Computed values

formula  system  functional  remark  reaction barrier measured from the adsorbed reactant [eV]
loss of one Cl atom from adsorbed RhCl(CO)$_{2}$ to the Rh(111) surface, leaving Rh(CO)$_{2}$* and Cl*, at an aluminum precoverage of 11.9 atoms per nm²  surface cell area 1.01 nm²  r2SCAN+rVV10//rev-vdW-DF2  the same calculation in rev-vdW-DF2 missed its lab check on clean surfaces' barriers; a bond is so stretched that an adsorbate may be little more than its pieces; an adsorbed state may be short-lived; it may split as it lands; the search may have missed a lower arrangement of the layer; the slab's lower magnetic state isn't used  0.04